First-principles data

gaseous Ru(NH3)⁻, in loosely held pieces, anion of: ammineruthenium by ωB97M-V//ωB97X-D3(BJ) => spin degeneracy of the electronic ground state 4
gaseous WF(OH)⁺, cation of: fluoro(hydroxo)tungsten by ωB97M-V//ωB97X-D3(BJ) => spin degeneracy of the electronic ground state 4
gaseous FeI3 by ωB97M-V//PBE0-D3(BJ) => ground-spin-state multiplicity 6
gaseous MoMe5 by ωB97M-V//PBE0-D3(BJ) => ground-spin-state multiplicity 2